Calculated properties

[PET-OMat-S (machine-learned potential)] Zn3IrNi2La3 (space group P-6): ΔHf = -0.49 eV per atom